DFT results

We ran r2SCAN on a Pt interstitial defect in alpha-quartz silica in #154 (M_tot = 0 μ_B at q = 0, M_tot = 1 μ_B at q = -1) (remark: one charge is never the lowest (negative U); this method missed its lab check) and found that its (0/-) thermodynamic transition level above the valence band edge is 5.42 eV and its (0/-) thermodynamic transition level below the conduction band edge is 1.19 eV.
When SiBr3I* → SiBr3* + I* on the Si-terminated TaSi2(10-12) surface is calculated with harmonic transition-state theory on RPBE//rev-vdW-DF2 (remark: the surface itself rearranges), the log10 of the reverse rate coefficient in s⁻¹ per surface site at 300 °C, for unit coverages of the reacting species is 1.9.
When MoOCl4 on O-terminated TiN(111), with a full O layer occupying the next N layer's sites (1.08 intact molecules per nm²) is calculated with r2SCAN+rVV10 (remark: an idealized termination; a bond of the surface opens), the surface deformation energy is 1.84 eV, the ΔE_def of the adsorbate is 0.39 eV, the interaction energy between the distorted adsorbate and distorted surface is -4.17 eV, the change in nonlocal dispersion energy on adsorption is -0.36 eV, the adsorption-induced change in zero-point energy is 0.02 eV and the maximum adsorbate vibrational wavenumber (harmonic approximation) is 1065 cm^-1.
We ran r2SCAN-D4//ωB97X-D3(BJ) on the gas-phase electron-impact dissociative ionization e + CH2=CHCN → H⁺ + CHCHCN + 2e (parent molecule: acrylonitrile) and found that its thermochemical onset at 0 K is 18.21 eV.
We ran RPBE//rev-vdW-DF2 on the reaction Ru(cymene)(tmm)* → Ru(cymene)* + tmm* on Ru(0001) (cymene: p-cymene, tmm: trimethylenemethane) (remark: this method puts whole depositions too far uphill) and found that its ΔE of reaction with adsorbates at infinite separation is -3.28 eV.
We ran r2SCAN+rVV10//rev-vdW-DF2 on N2O* on Co(0001) (remark: the same calculation in rev-vdW-DF2 missed its lab check; some starts fell apart, so it may be short-lived) and found that its binding energy to the surface (negative if bound) is -0.93 eV and its ΔEf (vs. NH3(g), H2O(g), H2(g)) is 3.95 eV.
When the reaction Ni(Cp)* → Ni(cyclo[CCHCHCHCH])* + H* on Al/Ni-terminated NiAl(110) precovered with 1.8 Ni(Cp) per nm² (1.64 nm² cell) is calculated with harmonic transition-state theory on optB88-vdW//rev-vdW-DF2 (remark: the same calculation in rev-vdW-DF2 missed its lab check on clean surfaces' barriers), the log10 of the forward rate constant in s⁻¹ at 200 °C is -5.9, the log10 of the forward rate constant in s⁻¹ at 300 °C is -2.6, the log10 of the forward rate constant in s⁻¹ at 400 °C is -0.3 and the log10 of the reverse rate coefficient in s⁻¹ per surface site at 300 °C, for unit coverages of the reacting species is 4.7.
When W on the Zn site in indium gallium zinc oxide in #160 is calculated with DD-RSH-CAM, the emission bandwidth at 300 K for hole capture by a center of charge +3 is 0.81 eV.
We ran a collision-limit estimate on PBE0-D3(BJ) on the gas-phase reaction RuF5 → RuF4 + F (remark: not checked against measurements) and found that its log10(k∞,max/s⁻¹) at 200 °C is -10.1, its log10(k∞,max/s⁻¹) at 300 °C is -5.4 and its log10(k∞,max/s⁻¹) at 400 °C is -2.1.
We ran r2SCAN+SOC + Boltzmann transport with a constant mean free path on CrB-type niobium monoboride (r2SCAN-relaxed structure, c < a < b) (remark: the same calculation in r2SCAN missed its lab check) and found that its apparent carrier density 1/(e·abs(⟨RH⟩)) at 295 K is 1.06 ×10²² cm⁻³ and its Hall-effect mobility at 295 K per nm of carrier mean free path is 4.04 cm2/V·s.
We ran rev-vdW-DF2 on the reaction NH3* + Cl* → NH2* + HCl* on Ni-terminated δ-Ni2Si(100) (axes b < a < c) (remark: not checked against measurements) and found that its ΔE of reaction with adsorbates at infinite separation is 1.23 eV.
When W on the Ga site in Al7GaN8 in #8 (alloy with an ordered atomic arrangement) is calculated with DD-RSH-CAM (remark: a further charge may be stable), the max. stable charge state q is 3 e and the minimum stable charge state is -2 e.
When Cu at the Mo(110)/Ru(0001) coincidence interface (area per solute 1.05 nm², surface cell ratio 15:16, relative rotation 24.7°, residual Ru strain 3% / 0.9%) is calculated with RPBE (remark: not checked against measurements; an idealized interface, with no sites tried inside the Ru), the E_seg,min (from a bulk Mo substitutional site, negative if bound) is -0.58 eV.
When Hg on the Hf site in monoclinic hafnium oxide (M_tot = 0 μ_B at q = +2, M_tot = 1 μ_B at q = +1) is calculated with HSE06 + one-dimensional multiphonon theory (remark: the host also self-traps holes; such values missed their lab check badly, and real capture can be far faster), the σp(T = 300 K) for direct multiphonon capture of a hole at a defect of charge +1 is 6.2e-18 cm², the σp(T = 150 K) for direct multiphonon capture of a hole at a defect of charge +1 is 9.9e-19 cm², the σp(T = 450 K) for direct multiphonon capture of a hole at a defect of charge +1 is 1.3e-17 cm², the nonradiative hole capture coefficient at 300 K, direct multiphonon emission, for a centre initially in charge state +1 is 4.1e-11 cm³/s and the Ea of the hole-capture cross-section σp(T) around 300 K (initial charge state q = +1) is 0.06 eV.
When a Si atom (in C6H15NSi; bonded to 2 H and N, and to 3 W of the surface) of reacted SiH3(NiPr2) (split into C6H16NSi (on W) and H (on W)) on clean W(110) (at a coverage of 0.88/nm²) is calculated with RPBE ΔSCF on r2SCAN+rVV10 geometries (remark: not checked against measurements; other products may be lower), the vacuum-referenced Si 2p3/2 BE shift (adsorbate-free substrate's work function added) from the gas-phase SiH3(NiPr2) value for Si with bonds to 3 H and N is -1.26 eV.
When the reaction RuCp2 → Ru(C5H5)* + C5H5* (with further changes of bonds, opening one of the surface's Si-Si bonds; RuCp2 = bis(cyclopentadienyl)ruthenium) on Si(100)-(2×1), with one H on each dimer atom (1.18 nm² cell) is calculated with optB88-vdW//r2SCAN+rVV10 (remark: r2SCAN+rVV10 missed its lab check on barriers; a higher saddle may lie on the way; other bonds change too; the saddle covers only part of the step), the activation energy Ea referenced to the adsorbed state is 2.35 eV and the ETS relative to the separated reactants is 1.66 eV.
We ran r2SCAN+rVV10 on the reaction [C6H5S]* + MoCl5 → Cl* + [C6H5S]MoCl4 at a full inhibitor layer of benzenethiol (bound by PhSH + NH2* → C6H5S* + NH3; 3.4 per nm²) on amorphous Si3N4 with surface densities of 4.3 NH2 and 4.3 NH per nm² (supercell area of 1.16 nm²) (remark: not checked against measurements; its edge-sharing tetrahedra may be unusually reactive; one patch of a glass that a learned potential made; the slab has a lower form) and found that its ΔE_rxn (separated reactants → adsorbed products) is -1.14 eV and its E(separated products) − E(separated reactants) is -0.24 eV.
We ran a collision-limit estimate on PBE0-D3(BJ) on the gas-phase reaction Ag(hfac)(NMe3) → Ag(hfac) + NMe3 (hfac: hexafluoroacetylacetonato) (remark: not checked against measurements) and found that its log10(k∞,max/s⁻¹) at 200 °C is 5.9, its log10(k∞,max/s⁻¹) at 300 °C is 8.1 and its log10(k∞,max/s⁻¹) at 400 °C is 9.6.
When a T-phase (P42/nmc) ZrO2 (110) film with 5 layers of metal ions and vacuum on both sides (indices defined for lattice constants 3.6, 3.6, 5.2 Å, nothing adsorbed, not allowed to lower its symmetry) is calculated with r2SCAN+rVV10 (remark: not checked against measurements; keeps its phase only while its symmetry is held), the average surface M–O_2c bond length is 2.05 Å, the mean net Bader charge of surface O coordinated to 2 metal atoms is -1.27 e, the average surface M–O_4c bond length is 2.25 Å and the mean net Bader charge of surface O coordinated to 4 metal atoms is -1.35 e.
We ran ωB97M-V//r2SCAN+rVV10 on the reaction ZrCl3* + F* + SiCl4(g) → ZrCl4* + SiFCl3(g) at a top Zr atom (originally bonded to 6 F) on (-111)-oriented β-ZrF4 surface (cell area 1.80 nm²) (remark: not checked against measurements; a state may be metastable) and found that its ΔE_rxn for the ligand-uptake step is 0.19 eV.
When the gas-phase dissociative electron attachment e⁻ + MoO2Cl(OtBu) → MoO2Cl + OtBu⁻ is calculated with r2SCAN-D4//ωB97X-D3(BJ) (remark: not checked against measurements), the thermochemical onset at 0 K is 2.67 eV.
We ran scalar-relativistic CCSD(T) on an isolated neutral Br–Tc atom pair (lowest electronic state found, relative to the separated-atom limit) (remark: not checked against measurements) and found that its pair interaction energy at an interatomic distance of 1 Å is 181.7 eV, its pair interaction energy at an interatomic distance of 1.1 Å is 116.0 eV, its pair interaction energy at an interatomic distance of 1.2 Å is 73.64 eV, its pair interaction energy at an interatomic distance of 1.3 Å is 46.76 eV, its pair interaction energy at an interatomic distance of 1.4 Å is 29.61 eV and its pair interaction energy at an interatomic distance of 1.5 Å is 18.54 eV.
When a free-standing wurtzite (P6_3mc) GaN(11-20) slab with 10 cation layers (adsorbate density 3 H2O/29 Å² on each face) is calculated with PBEsol on r2SCAN+rVV10 geometries (remark: the same calculation in r2SCAN+rVV10 missed its lab check), the surface energy per unit area (mean of both faces, relative to the crystal and free H2O at 0 K) is -1.09 J/m2 and the binding energy per adsorbed H2O relative to the pristine film (negative for favorable binding) is -1.757 eV.
When the surface step Al(CH3)* + H* → Al* + CH4* on the Al/Rh-terminated RhAl(110) surface is calculated with harmonic transition-state theory on r2SCAN+rVV10//rev-vdW-DF2 (remark: the same calculation in rev-vdW-DF2 missed its lab check on barriers), the lg(kf/s⁻¹) at 200 °C, site-normalised, unit coverages is -8.4, the lg(kf/s⁻¹) at 300 °C, site-normalised, unit coverages is -4.7, the lg(kf/s⁻¹) at 400 °C, site-normalised, unit coverages is -2.1 and the log10 of the reverse rate coefficient in s⁻¹ per surface site at 300 °C, for unit coverages of the reacting species is 2.6.
We ran B3LYP-D4/C-PCM on the intermediate in the aqueous cleavage of the Si-C bond of Si(OH)3-CH=CH2 (a cluster model of a low-k film, as made or after a plasma) by HF2⁻ (3 further explicit waters, etchant at 1 mol/L, associative path; at this point: adduct) and found that its Si-C bond distance (bond to the leaving group) is 1.872 Å, its Si–F distance to the incoming group is 1.782 Å and its ∠(new bond, bond to LG) is 90 degrees.
When wurtzite AlN with Be on 16.7% of the cation sites and Hf on 16.7% of the cation sites (stress-free, one quasi-random Al32Be8Hf8N48 cell, single domain) is calculated with LDA (remark: not checked against measurements), the C11 is 317 GPa, the C12 is 149 GPa, the C13 is 136 GPa, the C33 is 259 GPa and the C44 is 106 GPa.
When the reaction MoH2Cp2* → MoH2(cyclo[CCHCHCHCH])(Cp)* + H* on Mo(321) is calculated with rev-vdW-DF2 (remark: this method puts whole depositions too far uphill), the ΔE of reaction with adsorbates at infinite separation is -1.48 eV.
We ran CCSD(T) with measured sublimation enthalpies and rev-vdW-DF2's formation energy of the solid on the reaction Ir(CH2CHCH2)(CO)3(g) + 2 Al(CH3)2Cl(g) → IrAl(s) + Al(CH3)Cl2(g) + CH3CHCH2(g) + 3/2 C2H2(g) + 3 CO(g) + 5/2 H2(g) and found that its enthalpy change of the reaction at 298 K is 3.26 eV.
We ran transition-state theory on rev-vdW-DF2//r2SCAN+rVV10 on the reaction Hf(NMe2)4 → C8H23HfN4* + H* (by C-H scission; Hf(NMe2)4 = tetrakis(dimethylamido)hafnium) on bare WC(0001), ending in W (0.88 nm² cell, gas at 10 Pa) (remark: this method missed its lab check on sticking probabilities; crowded by its periodic images) and found that its log10(r_net / s⁻¹) per site at 150 °C, competing reactions neglected is 4.1, its log10(r_net / s⁻¹) per site at 250 °C, competing reactions neglected is 4.1, its log10(r_net / s⁻¹) per site at 350 °C, competing reactions neglected is 4.0 and its log10(r_net / s⁻¹) per site at 450 °C, competing reactions neglected is 4.0.
We ran r2SCAN on a hydroxyl's H at an O vacancy holding two H (charge +2) in amorphous multicomponent oxide with In, Ga and Zn cations in a mole ratio of 5:1:3 (remark: such values missed their lab check, which had only other elements; a learned potential made the glass; some sites include a lasting rearrangement of the glass) and found that its ²H C_Q magnitude (mean of 4 sites) is 0.232 MHz, its ²H C_Q magnitude (min. of 4 sites) is 0.196 MHz, its largest ²H NMR quadrupolar coupling magnitude C_Q in a set of 4 sites is 0.276 MHz and its standard deviation (1σ) of the magnitude of the ²H quadrupolar coupling constant C_Q over 4 sites is 0.035 MHz.
When the reaction O-Hf(NEtMe)3* + H2O → O-Hf(NEtMe)2(OH)* + HNEtMe (co-reactant's ligand exchange; following O-H* + Hf(NEtMe)4 → O-Hf(NEtMe)3* + HNEtMe; the grafted Hf is bonded to one O and one OH of the surface) on a-Ta2O5 with 4.7 OH/nm² (surface supercell of 1.27 nm²) is calculated with r2SCAN+rVV10 (remark: one patch of a glass that a learned potential made), the Bader charge on the reacting Hf atom in the transition state is 2.60 e, the Bader charge on the reacting N atom in the transition state is -1.22 e, the Bader charge on the reacting O atom in the transition state is -1.26 e and the Bader charge on the reacting H atom in the transition state is 0.57 e.
When the reaction 1/2 [RhCl(PF3)2]2(g) + 1/4 [AlH(CH3)2]2(g) → Rh(s) + 1/2 Al(CH3)Cl2(g) + 2 PF3(g) + 1/2 CH4(g) is calculated with CCSD(T) with measured sublimation enthalpies, the enthalpy change of the reaction at 298 K is -0.34 eV.